Calculated properties

- low-density non-crystalline InGaZnO4 (mass density 4.75 g/cm³), Ga atom (bonded to 4 O; 3.62 Å from the defect) at an O vacancy (charge +2; the missing O was bonded to 2 In and 2 Zn; nearest metals Zn at 1.9 Å, Zn at 2.3 Å, In at 2.3 Å, In at 3.0 Å and Zn at 3.3 Å): HSE06 on r2SCAN geometries (remark: such values missed their lab check; a learned potential made the glass; the structure isn't a minimum in HSE06; includes a lasting rearrangement of the glass) nuclear quadrupole coupling constant C_Q of ⁷¹Ga 28.0 MHz
- a-In-Ga-O (cation ratio In:Ga = 1:2), Ga atom (bonded to 4 O at 1.80 to 1.93 Å), no defects, quench #2: LAK on r2SCAN geometries (remark: such values missed their lab check; a learned potential made the glass) nuclear quadrupole coupling constant C_Q of ⁷¹Ga 23.9 MHz
- amorphous indium gallium zinc oxide with an atomic ratio of In:Ga:Zn = 4:2:3, Ga atom (bonded to 5 O; to 4 O without the defect; 2.39 Å from the defect) at an O vacancy (charge +2; the missing O was bonded to 2 In and 1 Ga; nearest metals In at 2.3 Å, In at 2.3 Å, Ga at 2.4 Å, Zn at 2.6 Å and Zn at 3.4 Å): LAK on r2SCAN geometries (remark: such values missed their lab check; a learned potential made the glass) nuclear quadrupole coupling constant C_Q of ⁷¹Ga 31.1 MHz
- amorphous indium gallium zinc oxide with an atomic ratio of In:Ga:Zn = 1:1:4, Ga atom (bonded to 4 O; 2.66 Å from the defect) at interstitial H (charge -1; as a hydroxyl; nearest metals Zn at 2.4 Å, Zn at 2.6 Å, Zn at 2.6 Å, Ga at 2.7 Å and In at 2.7 Å): LAK on r2SCAN geometries (remark: such values missed their lab check; a learned potential made the glass; the structure isn't a minimum in HSE06; it may ionize in a larger cell; metals trap two of the electrons, and in HSE06 such forms are almost never as stable as charge +1; the sign means little, as η is near 1) nuclear quadrupole coupling constant C_Q of ⁷¹Ga -11.0 MHz
- non-crystalline Ga2O3, Ga atom (bonded to 4 O at 1.82 to 1.87 Å) (the 3rd highest in coupling of 3 such), no defects, quench #2: HSE06 on r2SCAN geometries (remark: such values missed their lab check; a learned potential made the glass) nuclear quadrupole coupling constant C_Q of ⁷¹Ga -16.6 MHz
- amorphous indium gallium zinc oxide with an atomic ratio of In:Ga:Zn = 3:2:1, Ga atom (bonded to 4 O; 3.37 Å from the defect) at an O vacancy (charge +2; the missing O was bonded to 2 In and 1 Ga; nearest metals In at 2.2 Å, Ga at 2.3 Å, In at 2.6 Å, In at 3.0 Å and Ga at 3.4 Å): LAK on r2SCAN geometries (remark: such values missed their lab check; a learned potential made the glass) nuclear quadrupole coupling constant C_Q of ⁷¹Ga 16.1 MHz
- amorphous indium gallium zinc oxide with an atomic ratio of In:Ga:Zn = 1:2:1, Ga atom (bonded to 4 O at 1.79 to 1.91 Å) (the lower in coupling of 2 such), no defects, quench #4: LAK on r2SCAN geometries (remark: such values missed their lab check; a learned potential made the glass; the sign means little, as η is near 1) nuclear quadrupole coupling constant C_Q of ⁷¹Ga -27.9 MHz
- amorphous In-Ga-Zn oxide (In:Ga:Zn = 2:1:1), Ga atom (bonded to 4 O; to 5 O without the defect; 3.64 Å from the defect) at interstitial H (charge -1; as a hydroxyl; nearest metals Ga at 2.4 Å, Ga at 2.7 Å, In at 2.7 Å, Ga at 2.8 Å and Ga at 3.1 Å): r2SCAN (remark: such values missed their lab check; a learned potential made the glass; the structure isn't a minimum in HSE06; it may ionize in a larger cell; metals trap two of the electrons, and in HSE06 such forms are almost never as stable as charge +1) nuclear quadrupole coupling constant C_Q of ⁷¹Ga 20.0 MHz, quadrupolar asymmetry 0.41
- amorphous indium gallium zinc oxide with an atomic ratio of In:Ga:Zn = 2:3:1, Ga atom (neighbours O at 1.84, 1.84, 1.86 and 1.87 Å; nearest metal Ga at 2.91 Å; 2.25 Å from the defect) at an O vacancy (charge +2; the missing O was bonded to 1 In and 2 Ga; nearest metals Ga at 2.2 Å, In at 2.3 Å, Ga at 2.4 Å, Ga at 3.4 Å and Zn at 3.5 Å): r2SCAN (remark: such values missed their lab check; a learned potential made the glass) nuclear quadrupole coupling constant C_Q of ⁷¹Ga 24.8 MHz, quadrupolar asymmetry 0.41
- amorphous indium gallium zinc oxide with an atomic ratio of In:Ga:Zn = 1:4:1, Ga atom (bonded to 4 O at 1.79 to 1.86 Å), no defects, quench #2: r2SCAN (remark: such values missed their lab check; a learned potential made the glass; the sign means little, as η is near 1) nuclear quadrupole coupling constant C_Q of ⁷¹Ga -17.7 MHz, quadrupolar asymmetry 0.97
- a-In-Ga-O (cation ratio In:Ga = 3:1), Ga atom (bonded to 4 O; 3.86 Å from the defect) at an O vacancy (charge +2; the missing O was bonded to 4 In; nearest metals In at 2.3 Å, In at 2.3 Å, In at 2.5 Å, In at 3.0 Å and In at 3.2 Å): LAK on r2SCAN geometries (remark: such values missed their lab check; a learned potential made the glass; includes a lasting rearrangement of the glass) nuclear quadrupole coupling constant C_Q of ⁷¹Ga 19.1 MHz
- amorphous Ga-Zn oxide (Ga:Zn = 1:2), Ga atom (bonded to 4 O at 1.83 to 1.86 Å), defect-free, quenched sample 1: r2SCAN with semicore states (remark: such values missed their lab check; a learned potential made the glass) nuclear quadrupole coupling constant C_Q of ⁷¹Ga 6.6 MHz